## La atom inserted into amorphous Ta₂N, relaxed from the largest voids, mean over sites
RPBE on r2SCAN geometries results
remark: not checked against measurements; a learned potential made the glass; the glass settled further at some sites
formation energy in the La-rich limit (bulk La reference): 1.01 eV

## TiAlN2 (I41/amd), Mo on Ti's site, an ordered alloy
DFT (r2SCAN) results
remark: not checked against measurements
dissolution energy of Mo with elemental bulk Mo and Ti as reference states: 2.97 eV

## amorphous SiO2 with one OH group to six Si (modelled as Si36O75H6), one HF molecule, at one cell's lowest site, centred 2.55 Å from the nearest atom of the undisturbed glass, closest contact H to O 1.59 Å
r2SCAN on r2SCAN+rVV10 geometries results
remark: not checked against measurements; the glass is a bond-switching model
insertion energy (from the gas phase, negative when bound): -0.53 eV

## organosilicate glass (SiCOH) with 25% of its bridges as Si-CH₂-Si (Si₃₂C₁₆O₄₈H₃₂ model), one HF molecule, at one cell's lowest site, centred 2.38 Å from the nearest atom of the undisturbed glass, closest contact H to O 1.61 Å
r2SCAN on r2SCAN+rVV10 geometries results
remark: not checked against measurements; the glass is a bond-switching model
insertion energy (from the gas phase, negative when bound): -0.44 eV

## an extra Al atom in amorphous silicon oxycarbide with 9% C and no H, charge +2, Fermi level at mid-gap, mean over cells' lowest sites
HSE06 on r2SCAN geometries results
remark: not checked against measurements; the glass is a bond-switching model; the glass settled further in some cells
dissolution energy with respect to a free Al atom: -1.55 eV

## Zn atom inserted into amorphous Al₂O₃, charge +2, Fermi level at mid-gap, mean over cells' lowest sites
r2SCAN+rVV10 on r2SCAN geometries results
remark: not checked against measurements; a learned potential made the glass
formation energy in the Zn-rich limit (bulk Zn reference): 0.50 eV
dissolution energy with respect to a free Zn atom: -1.19 eV

## W (Im3̄m), aluminum on a lattice site
RPBE on r2SCAN geometries results
remark: not checked against measurements
Al defect formation energy (reference: elemental bulk Al): 0.01 eV

## an extra K atom in amorphous Si2N2O, charge +1, Fermi level at mid-gap, mean over cells' lowest sites
DD-PBE0 on r2SCAN geometries results
remark: not checked against measurements; a learned potential made the glass; the guest binds to a flaw of the glass in some cells; the glass settled further in some cells
dissolution energy with respect to a free K atom: -2.20 eV

## Ta₅N₆ (P6₃/mcm), copper dopant on a nitrogen site
RPBE on r2SCAN geometries results
remark: not checked against measurements
E_sol(Cu) vs. bulk Cu and N₂: 3.15 eV

## Ni₂Al₃ (P3̄m1), oxygen interstitial, most stable site, O next to 4 Al, host Ni displaced off the lattice sites, O taken from O2 gas
DFT (r2SCAN) results
remark: not checked against measurements
solution energy without ZPE correction: -2.58 eV
heat of solution with zero-point correction: -2.56 eV

## Si-rich hydrogenated amorphous silicon nitride (a-SiN:H, 13 at.% H, Si₅₂N₅₆H₁₆ supercell), one H2O molecule, at one cell's lowest site, centred 2.32 Å from the nearest atom of the undisturbed glass, closest contact H to N 1.83 Å
PBE0-D3(BJ) on r2SCAN+rVV10 geometries results
remark: not checked against measurements; the glass is a bond-switching model; for the intact gas, which may also react with the glass
insertion energy (from the gas phase, negative when bound): -0.56 eV

## isolated Cu atom dissolved in low-density a-SiO₂, charge +1, Fermi level at mid-gap, mean over cells' lowest sites
HSE06 on r2SCAN geometries results
remark: not checked against measurements; the glass is a bond-switching model
dissolution energy with respect to a free Cu atom: -1.62 eV

## an extra Ta atom in amorphous Cu50Ta50, relaxed from the largest voids, mean over sites
RPBE on r2SCAN geometries results
remark: not checked against measurements; a learned potential made the glass
formation energy in the Ta-rich limit (bulk Ta reference): 0.91 eV

## Mo2N (I41/amd), Ag on N's site
RPBE on r2SCAN geometries results
remark: not checked against measurements; the host's order may not be its lowest; the perfect host can distort, which makes this less sure; the ideal crystal is unstable in this method
E_sol(Ag) vs. bulk Ag and N₂: 6.80 eV

## Ti₂N (P4₂/mnm), fluorine interstitial, most stable site, F next to 6 Ti and 2 N, F taken from F2 gas
r2SCAN+rVV10 on rescaled r2SCAN geometries results
remark: not checked against measurements
solution energy without ZPE correction: -2.98 eV
solution energy including r2SCAN zero-point energy: -2.96 eV

## an extra Cu atom in fluorosilicate glass (SiOF) with 7% F, charge +2, Fermi level at mid-gap, mean over cells' lowest sites
DD-PBE0 on r2SCAN geometries results
remark: not checked against measurements; the glass is a bond-switching model
dissolution energy with respect to a free Cu atom: 0.15 eV